Compound	Space group	System	Method	Remark	Surface energy σ [J/m^2]
Cu3Au-type Ni3Pt	-	(111)-oriented surface, 8.4 Å slab	revPBE	doubtful: it includes the strain energy of another functional's geometry	1.57
V3Ga	Cmmm	(010) surface, 4.2 Å film	MACE-MPA-0 (machine-learned potential)	-	1.79
O3-sodium cobalt oxide	-	(11-20)-oriented surface, 10.1 Å slab	r²SCAN	-	2.06
NbWSi4	P21/m	(010) surface, 4.6 Å film	GGA-PBE	doubtful: it includes the strain energy of another functional's geometry	2.09
ordered In0.25Al0.75As	Cm	(010)-oriented surface, 6.1 Å slab	PET-OMat-S+D3(BJ) (machine-learned potential)	-	0.89
rutile vanadium dioxide	P42/mnm	(100)-oriented surface, 6.9 Å slab	PET-OMat-S (machine-learned potential)	-	1.04
Cu2Ni	Fm-3m	(110)-oriented surface, 7.5 Å slab	r²SCAN+rVV10	-	1.71
AlN2Nb	R-3m	(11-20)-oriented surface, 7.2 Å slab	LDA	doubtful: it includes the strain energy of another functional's geometry	3.27
AgCdLi2	F-43m	(110)-oriented surface, 11.4 Å slab	r²SCAN+D3(BJ)	doubtful: it includes the strain energy of another functional's geometry	1.00
iridium oxide (IrO2)	Pa-3	(110)-oriented surface, 5.2 Å slab	r²SCAN	doubtful: it includes the strain energy of another functional's geometry	2.16
Ti3CN2	Cmmm	(010) surface, 12.7 Å film	PET-MAD-S 1.6 (machine-learned potential)	-	1.64
B2 MgY	Pm-3m	(110)-oriented surface, 16.1 Å slab	GGA-PBEsol	-	1.06
GeMoSi	Pmn21	(100)-oriented surface, 6.7 Å slab	GGA-PBE	doubtful: it includes the strain energy of another functional's geometry	1.97
Al3CoCuNi	Amm2	(010)-oriented surface, 4.1 Å slab	r²SCAN	-	1.72
ordered Cs0.5Na1.5O	C2/m	(100)-oriented surface, 13.4 Å slab	LDA	doubtful: it includes the strain energy of another functional's geometry	0.35
AsHg2I	R3m	(11-20)-oriented surface, 4.5 Å slab	PET-OMAD-S (machine-learned potential)	-	0.07